Compound, Symmetry, System, Functional, Remark, Result
α-cristobalite SiO2(101) with 4.9 single silanols per nm², -, "band of the Si-O stretch of O bonded to La and Si (the lower in wavenumber of 2 such; one mode per cell) at the reacting site before the step La-O-H* + HfCl4 → La-O-HfCl3* + HCl (earlier: LaCp3 binds at O-H and loses Cp as CpH, then H2O replaces the grafted group's Cp with OH, releasing CpH (twice)), 1.6 nm² cell", rev-vdW-DF2, "such values missed their lab check in r2SCAN+rVV10; other bonds also changed, which the equation doesn't show", ω_harm 998 cm^-1
gaseous CHCl2I, -, name: dichloroiodomethane, G0W0@ωB97X-D3(BJ)//ωB97X-D3(BJ), -, "vertical ionization energy from occupied level 7 (counted from the HOMO, degenerate levels as one) 16.7 eV"
ZrSi2, Cmcm, "free-standing 0.99 nm thick (010) film, 6 atomic layers, both faces Si-terminated and cut 2.14 Å above the next Zr layer, 300 K, current along [001]", r2SCAN, not checked against measurements, ballistic conductance per unit width 10.6 G₀/nm; area-normalized ballistic conductance 0.826 ×10¹⁵ S/m²; ballistic conductance per area normalized to the bulk value 2.21; fraction of bulk conductivity at the same constant scattering time 1.50
gas-phase proton-transfer reaction Mo(CH2CHCH2)4 + HCOOH → Mo(CH2CHCH2)3(HCOO) + CH3CHCH2, -, -, transition-state theory with Eckart tunneling on PW6B95-D3(BJ)//ωB97X-D3(BJ), "the same calculation in ωB97M-V missed its lab check on rates; part of the path wasn't followed, so the barrier may be higher", log₁₀ of the second-order rate constant (cm³ molecule⁻¹ s⁻¹) in the infinite-pressure limit at 100 °C -26.9; log₁₀ of the second-order rate constant (cm³ molecule⁻¹ s⁻¹) in the infinite-pressure limit at 200 °C -24.3; log₁₀ of the second-order rate constant (cm³ molecule⁻¹ s⁻¹) in the infinite-pressure limit at 300 °C -22.5; log₁₀ of the second-order rate constant (cm³ molecule⁻¹ s⁻¹) in the infinite-pressure limit at 400 °C -21.2